Formula	Space group	Method	Result
tetragonal Y₂Ni₄GeP₃	P4̄m2, no. 115	DFT-r2SCAN	interband ε2 (0.5 eV) 50; interband ε2 (0.75 eV) 35; interband ε2 (1 eV) 26; interband ε2 (1.25 eV) 17; interband ε2 (1.5 eV) 16; interband ε2 (2 eV) 16
Pd7AgTe2	I4/mmm	DFT-r2SCAN	interband ε2 (0.5 eV) 94; interband ε2 (0.75 eV) 48; interband ε2 (1 eV) 36; interband ε2 (1.25 eV) 26; interband ε2 (1.5 eV) 22; interband ε2 (2 eV) 20
monoclinic SrPt₂Bi₂	P2₁/m, no. 11	r2SCAN+rVV10	interband ε2 (3 eV) 12; interband ε2 (5 eV) 7.5
tetragonal V₄Mo₃Ir	P4/mmm, no. 123	DFT-r2SCAN	interband ε2 (3 eV) 26; interband ε2 (5 eV) 12
tetragonal Ca₂YMgO	P4/mmm, no. 123	DFT-r2SCAN	interband ε2 (0.5 eV) 18; interband ε2 (0.75 eV) 16; interband ε2 (1 eV) 15; interband ε2 (1.25 eV) 15; interband ε2 (1.5 eV) 17; interband ε2 (2 eV) 13
trigonal Rb₂Hg₇	P3̄m1, no. 164	DFT-r2SCAN	interband ε2 (0.5 eV) 59; interband ε2 (0.75 eV) 17; interband ε2 (1 eV) 13; interband ε2 (1.25 eV) 17; interband ε2 (1.5 eV) 8.4; interband ε2 (2 eV) 6.4
orthorhombic LaGaAl₂	Amm2, no. 38	DFT-r2SCAN	interband ε2 (0.5 eV) 34; interband ε2 (0.75 eV) 36; interband ε2 (1 eV) 39; interband ε2 (1.25 eV) 37; interband ε2 (1.5 eV) 40; interband ε2 (2 eV) 29
cubic Sr₂Au₆Ga	Fm3̄m, no. 225	DFT-r2SCAN	interband ε2 (0.5 eV) 22; interband ε2 (0.75 eV) 32; interband ε2 (1 eV) 34; interband ε2 (1.25 eV) 28; interband ε2 (1.5 eV) 14; interband ε2 (2 eV) 20
LaPd2SnSb	P4/nmm	DFT-r2SCAN	interband ε2 (0.5 eV) 50; interband ε2 (0.75 eV) 31; interband ε2 (1 eV) 21; interband ε2 (1.25 eV) 14; interband ε2 (1.5 eV) 13; interband ε2 (2 eV) 15
tetragonal La₂Ni₄AgSb₃	P4̄m2, no. 115	DFT-r2SCAN	interband ε2 (3 eV) 8.6; interband ε2 (5 eV) 9.1
La2PtCuAu	P21/m	DFT-r2SCAN	interband ε2 (0.5 eV) 74; interband ε2 (0.75 eV) 55; interband ε2 (1 eV) 40; interband ε2 (1.25 eV) 26; interband ε2 (1.5 eV) 18; interband ε2 (2 eV) 13
monoclinic Ta₄C₃	C2/m, no. 12	DFT-r2SCAN	interband ε2 (3 eV) 14; interband ε2 (5 eV) 11
Sc2Rh	Fd-3m	DFT-r2SCAN	interband ε2 (3 eV) 14; interband ε2 (5 eV) 8.1
orthorhombic MgPd₅Si₂	Immm, no. 71	DFT-r2SCAN	interband ε2 (0.5 eV) 50; interband ε2 (0.75 eV) 41; interband ε2 (1 eV) 35; interband ε2 (1.25 eV) 36; interband ε2 (1.5 eV) 29; interband ε2 (2 eV) 17
Ta2CSb2	R-3m	r2SCAN+rVV10	interband ε2 (3 eV) 18; interband ε2 (5 eV) 8.5
rhombohedral Th₅Sb₄As	R3̄m, no. 166	r2SCAN+rVV10	interband ε2 (0.5 eV) 34; interband ε2 (0.75 eV) 11; interband ε2 (1 eV) 4.9; interband ε2 (1.25 eV) 4.1; interband ε2 (1.5 eV) 4.8; interband ε2 (2 eV) 4.7